Calculated properties

tetragonal Li₂ZnPbO₄ (I4̄2m) by HSE → ΔHf -1.48 eV atom⁻¹
B2 ZrCo by HSE (remark: not the ground state; without LO-TO splitting) → top zone-centre optical mode 197 1/cm